formula & theory & remark & ΔEr (each adsorbed species calculated separately) [eV] \\
\hline
decomposition of adsorbed Ru(PF3)5 to adsorbed Ru(PF3)4 and adsorbed PF3 on the Ru(0001) surface & optB88-vdW//rev-vdW-DF2 & this method puts whole depositions too far uphill & -2.67 \\
the reaction cyclo[C(CHC)CCCHCHCH]* → cyclo[C(CC)CCCHCHCH]* + H* on Mo(321) & r2SCAN+rVV10//rev-vdW-DF2 & not checked against measurements & -0.28 \\